{"compound": "Hf2PtS4Se2", "space_group": "C2/m", "method": "DFT-r2SCAN", "hole effective mass (harmonic mean over directions) [m_0]": 0.519}
{"compound": "BaSbAs", "space_group": "Amm2", "system": "at 4.5 GPa", "method": "DFT-HSE06", "calculated E_gap [eV]": 0.00}